{"formula": "TiVC", "sg": "R3m", "xc": "OFR2", "electronic DOS in a window of about ±0.2 eV centered on the Fermi energy [states/eV per atom]": 0.875, "average Fermi velocity [10⁵ m/s]": 2.676}
{"formula": "TiMoS2Te2", "sg": "P-6m2", "case": "Sb_Mo defect, 1 out of 4", "xc": "HSE06", "remark": "doubtful: it includes the strain energy of another functional's geometry", "substitutional energy [eV]": 3.06}
{"formula": "MgZn2S3(010) surface", "sg": "Imm2", "case": "5.8 Å thick layer", "xc": "sX-LDA", "remark": "doubtful: it includes the strain energy of another functional's geometry", "surface energy [J/m2]": 0.65}
{"formula": "Y2RhNiAl", "sg": "Imm2", "case": "(100) surface, 8.2 Å film", "xc": "PET-OMat-S (machine-learned potential)", "surface energy [J/m2]": 1.30}
{"formula": "CaNi3PdGa6", "sg": "Amm2", "xc": "PBEsol", "formation energy [eV atom⁻¹]": -0.49}
{"formula": "WPt6Cu", "sg": "P4/mmm", "case": "Ag substituting for Cu, 1 in 4", "xc": "r2SCAN+rVV10", "electronic DOS in a window of about ±0.4 eV centered on the Fermi energy [states/eV per atom]": 0.657}
{"formula": "RhAu2Zn3", "sg": "P4/mmm", "xc": "PET-OMat-S (machine-learned potential)", "formation energy [eV atom⁻¹]": -0.30}
{"formula": "HfTiMoCu(110) surface", "sg": "P4mm", "case": "9.1 Å thick layer", "xc": "r2SCAN", "E_vac − E_F [eV]": 4.39}
{"formula": "Ca2NiAgC", "sg": "P4/mmm", "case": "neutral Ca vacancy, 30-atom cell", "xc": "PBEsol", "electronic DOS in a window of about ±0.4 eV centered on the Fermi energy [states/eV per atom]": 0.386}
{"formula": "RbK2PtO4", "sg": "I-4m2", "xc": "WC", "calculated electronic band gap [eV]": 0.00}
{"formula": "LaCo2Pt3", "sg": "Cmmm", "xc": "HSE12s", "electronic DOS in a window of about ±0.4 eV centered on the Fermi energy [states/eV per atom]": 0.332, "electron spin polarization in an energy window around E_F [%]": -18.99, "maximum spin magnetic moment on a single atom [Bohr magnetons]": 2.595}
{"formula": "Ag3GaAl2", "sg": "Pmmn", "case": "(010) surface, 17.5 Å film", "xc": "r2SCAN", "surface energy [J/m2]": 0.98}